Calculated properties

With HSE06 hybrid DFT, we obtain for Sr2Bi2Te5 (P-3m1) a computed band gap of 1.01 eV.
Calculations on Cu2GeSeS2 (Imm2) with r2SCAN meta-GGA yield a bulk modulus of 76 GPa.
Calculations on NdIr3 (R-3m) with r2SCAN meta-GGA yield a bulk modulus of 211 GPa.
With the study of a defect (r2SCAN, against HSE06's band edges), we obtain for an interstitial copper atom (Cu_i) in La2Mo2O9 (P1) a defect's formation energy in mid-gap, under the growth that favours it of 0.27 eV and a mid-gap cost of interstitial Cu from its element of 0.27 eV.